DFT results

GaGeTe (space group C2/m, monoclinic), +1.5% strain applied along the [100] axis by rVV10 (remark: doubtful: it relaxed to a cell whose proportions differ from the given one's by over 8%) → strain-induced change in total energy 1.433 meV atom⁻¹, stress along the uniaxial loading direction (positive for tension) 1.043 GPa
rutile GeO$_2$ (space group P4$_2$/mnm, tetragonal), biaxially strained by +1% in the (110) plane by DFT (r2SCAN) → strain-induced change in total energy 3.596 meV atom⁻¹, mean in-plane stress (negative in compression) 6.659 GPa
wurtzite InP (space group P63mc), -1.6% biaxial strain in the (11-20) plane by DFT (r2SCAN) → strain-induced change in total energy 5.405 meV atom⁻¹, mean in-plane stress (negative in compression) -2.095 GPa
InGa$_2$N$_3$ (space group I$\bar{4}$m2, tetragonal), +3% strain applied along the [001] axis by MACE-MPA-0 (machine-learned potential) → strain-induced change in total energy 4.683 meV atom⁻¹, stress along the uniaxial loading direction (positive for tension) 4.003 GPa
W$_3$VCN (space group Imm2, orthorhombic), biaxially strained by -1.5% in the (010) plane by PET-MAD-S 1.6 (machine-learned potential) → strain-induced change in total energy 10.78 meV atom⁻¹, mean in-plane stress (negative in compression) -10.26 GPa
Mg2Zn2SeTe3 (space group P-4m2), +0.75% shear strain between [100] and [001] by r²SCAN+SOC → strain-induced change in total energy 0.116 meV atom⁻¹, shear stress τ 0.168 GPa
Ga2AlTe3 (space group C2/m), +2.4% uniaxial strain along [010], other dimensions held by r²SCAN+D3(BJ) → strain-induced change in total energy 4.013 meV atom⁻¹, stress along the uniaxial loading direction (positive for tension) 1.688 GPa
CrSi2 (space group Fddd), +3% biaxial strain in the (001) plane by DFT (PBEsol) → strain-induced change in total energy 19.74 meV atom⁻¹, mean in-plane stress (negative in compression) 8.577 GPa